Computed values

Sn2GeSiO8(100) surface (space group Cmm2), t_film = 9.6 Å by PBE (remark: doubtful: it includes the strain energy of another functional's geometry) → surface energy 0.96 J/m²